Relaxed structures from a DFT study of these cases:
- an O vacancy with added N near the interface of Al2O3 on In0.5Ga0.5As(110)
- an O vacancy near the interface of Al2O3 on In0.5Ga0.5As(110)

They can include metastable forms and reference structures, such as a clean host or a free molecule. Learned potentials proposed many of the starting structures, and made any amorphous part.

A periodic cell (Al60As54Ga30H4In24O90), relaxed in r2SCAN:
262
Lattice="11.849 0 0 0 12.4576 0 0.4713 -0.3127 30.4117" pbc="T T T"
As 1.592 4.038 0.162
As 1.578 8.148 0.211
As 7.362 8.23 0.164
As 7.83 4.101 0.391
As 1.54 12.315 0.356
Ga 3.041 6.101 0.496
Ga 9.09 1.868 0.605
Ga 8.9 6.42 0.645
Ga 8.925 10.026 0.707
As 7.718 12.261 0.792
Ga 2.648 1.977 0.888
Ga 2.679 10.209 0.861
H 8.497 12.28 2.09
In 0.175 4.065 2.375
In 6.086 4.088 2.446
In 6.038 8.143 2.446
In 0.227 8.155 2.457
In 0.112 12.279 2.545
As 4.403 2.048 2.603
As 10.443 1.965 2.639
As 4.406 6.094 2.574
As 10.394 6.137 2.576
As 4.379 10.182 2.621
As 10.391 10.172 2.661
In 5.803 12.337 2.681
As 7.601 4.031 4.604
As 1.651 4.051 4.589
Ga 8.977 6.111 4.639
As 1.703 8.15 4.629
As 7.573 8.162 4.596
As 1.693 12.329 4.648
Ga 8.944 1.948 4.653
Ga 3.025 1.988 4.694
Ga 3.091 6.084 4.659
Ga 3.034 10.238 4.706
Ga 8.93 10.235 4.664
As 7.546 12.328 4.673
As 10.303 1.942 6.736
In 6.009 4.02 6.709
In 11.905 4.021 6.677
As 4.396 6.082 6.749
As 10.308 6.095 6.727
In 5.994 8.157 6.701
In 11.905 8.17 6.669
As 10.307 10.254 6.713
In 11.91 12.333 6.696
As 4.383 1.96 6.768
As 4.408 10.246 6.75
In 5.985 12.342 6.784
Ga 8.951 1.947 8.836
Ga 2.989 1.961 8.831
As 1.612 4.023 8.8
As 7.586 4.015 8.813
Ga 2.994 6.093 8.791
Ga 8.948 6.095 8.81
As 1.629 8.173 8.768
As 7.586 8.168 8.791
Ga 3.003 10.246 8.787
Ga 8.94 10.254 8.777
As 1.64 12.329 8.785
As 7.58 12.335 8.858
As 4.383 6.079 10.836
As 4.401 10.246 10.819
In 11.878 12.331 10.85
In 5.955 -0.105 10.93
As 4.349 1.955 10.913
In 5.976 4.003 10.891
In 11.888 4.011 10.912
As 10.279 6.086 10.911
In 5.971 8.156 10.866
In 11.878 8.175 10.852
As 10.263 10.254 10.851
As 10.268 1.946 10.957
Ga 3.048 6.093 12.902
As 1.685 8.165 12.883
Ga 3.089 10.224 12.894
Ga 8.794 10.285 12.852
As 1.717 12.301 12.871
Ga 8.862 1.937 13.046
Ga 3.03 1.951 13.026
As 1.669 4.028 12.984
As 7.473 4.006 13.049
Ga 8.852 6.076 12.958
As 7.5 8.153 12.993
As 7.447 -0.096 13.081
In 11.797 -0.137 14.752
In 11.818 8.188 14.85
As 10.236 10.234 14.79
In 11.896 4.072 15.038
As 4.28 6.088 15.044
As 10.251 6.099 14.99
As 4.444 10.269 14.96
As 10.355 1.976 15.082
In 5.94 8.134 15.138
As 4.294 1.92 15.215
In 5.901 4.008 15.207
In 6.084 -0.105 15.41
Ga 2.539 6.392 16.788
Ga 2.817 10.023 16.75
Ga 8.917 10.206 16.853
As 1.565 12.2 16.873
As 7.845 3.795 17.048
Ga 2.636 2.094 17.076
Ga 8.889 6.027 17.061
As 1.115 8.296 17.111
As 7.543 8.116 17.273
Ga 9.488 1.526 17.411
As 1.265 4.224 17.366
As 7.723 12.259 17.494
H 3.599 10.02 18.108
O 10.423 9.99 18.172
H 7.011 3.982 18.305
Al 11.576 11.342 18.309
O 3.512 6.677 18.357
O 10.657 0.313 18.666
O 3.336 1.565 18.803
O 9.875 5.637 18.938
O 10.444 2.745 18.973
Al 11.127 4.362 19.08
O 4.733 4.296 19.198
Al 2.282 0.147 19.288
O 5.536 12.204 19.362
Al 3.911 7.946 19.513
O 5.203 9.1 19.464
Al 3.383 5.429 19.67
Al 7.019 8.689 19.729
Al 10.183 9.156 19.693
O 0.818 11.124 19.664
Al 11.175 1.425 19.919
Al 4.043 2.758 19.935
O 8.834 8.057 19.902
O 5.992 2.462 20.235
O 7.244 10.351 20.177
Al 5.083 10.766 20.157
O 1.124 1.247 20.255
O 2.614 3.857 20.292
Al 6.156 4.216 20.258
Al 8.927 6.338 20.292
O 2.466 8.606 20.346
O 3.257 11.415 20.297
Al 6.329 0.766 20.444
O 1.694 6.071 20.383
O 7.293 5.607 20.456
O 4.447 6.647 20.585
Al 1.991 10.26 20.581
O 11.511 8.54 20.695
O 11.555 4.363 20.839
O 10.009 10.556 20.83
O 8.048 0.511 20.998
Al 1.13 7.572 20.995
Al 8.395 11.207 21.116
O 6.739 8.025 21.45
Al 1.506 4.607 21.464
O 10.555 1.226 21.595
O 3.72 2.089 21.638
Al 5.891 6.443 21.595
Al 2.003 1.83 21.702
O 5.435 4.594 21.847
O 9.819 6.17 21.881
O 5.521 0.436 21.981
Al 11.252 10.025 22.005
O 5.1 10.292 21.969
Al 10.42 4.476 22.198
O 1.24 10.029 22.169
Al 8.699 1.58 22.264
O 1.182 3.116 22.509
O 9.061 3.375 22.501
Al 6.565 9.413 22.559
O 0.664 7.112 22.724
O 7.899 10.62 22.698
Al 5.128 2.014 22.843
O 2.58 5.28 22.835
O 1.526 0.515 22.872
Al 11.546 0.532 22.907
Al 10.727 7.27 23.031
O 6.945 2.231 23.131
Al 4.845 11.679 23.06
O 5.202 6.589 23.203
O 10.538 8.98 23.246
Al 4.35 5.001 23.294
O 11.088 11.366 23.282
O 11.342 4.575 23.681
Al 2.001 9.694 23.714
O 8.995 0.59 23.773
O 2.917 8.202 23.84
Al 7.828 3.537 23.913
Al 2.034 6.588 23.95
O 4.273 0.761 24.092
O 4.567 3.393 24.05
O 3.246 10.947 24.085
O 11.383 1.674 24.244
Al 0.661 3.094 24.232
O 6.139 8.776 24.163
O 6.162 11.601 24.215
Al 7.928 11.614 24.267
Al 2.48 0.585 24.387
Al 4.566 7.679 24.399
O 7.085 4.87 24.61
O 10.207 6.789 24.642
Al 10.751 10.177 24.633
O 2.216 2.271 24.889
O 3.628 6.05 24.939
O 0.759 9.814 24.939
Al 9.834 1.515 25.052
O 8.925 10.385 25.067
O 8.93 3.014 25.255
Al 11.325 5.406 25.27
O 0.976 6.454 25.441
Al 5.689 0.265 25.513
Al 3.815 2.805 25.534
O 12.177 3.867 25.819
O 7.473 0.241 25.923
Al 6.584 8.557 25.873
Al 3.281 10.96 25.91
O 2.179 -0.128 26
O 7.577 7.077 26.067
O 4.855 8.207 26.138
Al 6.925 5.371 26.246
Al 9.331 7.071 26.16
O 4.979 1.703 26.378
O 10.822 10.299 26.448
O 4.862 11.367 26.413
Al 3.84 5.613 26.646
O 3.072 3.978 26.723
O 10.131 1.428 26.762
O 10.262 5.678 26.755
O 2.545 9.681 26.847
Al 0.689 9.929 26.801
Al 9.018 10.095 26.845
O 5.443 5.426 27.04
O 7.141 9.826 26.975
Al 9.007 3.068 27.067
Al 1.391 3.675 27.221
Al 1.244 6.818 27.191
O 9.48 8.371 27.338
O 7.795 4.344 27.435
O 2.963 6.944 27.486
Al 3.781 8.546 27.541
Al 7.87 0.31 27.649
O 12.196 8.27 27.625
Al 1.813 0.358 27.748
O 0.971 1.984 27.755
Al 5.764 10.68 27.811
O 0.564 11.499 27.928
O 0.791 5.251 27.958
O 9.086 11.505 27.977
O 8.022 1.983 28.112
Al 4.948 1.243 28.173
Al 11.108 1.857 28.167
O 6.251 -0.131 28.341
O 10.413 3.495 28.25
Al 10.894 5.194 28.339
O 3.382 0.595 28.378
O 4.743 9.528 28.578
Al 10.707 8.244 28.654
Al 10.765 11.49 28.741
Al 6.997 3.342 28.778
O 5.468 2.635 29.015
O 10.711 0.728 29.441
O 10.545 6.578 29.365
O 10.607 9.832 29.485
H 4.574 5.8 29.752
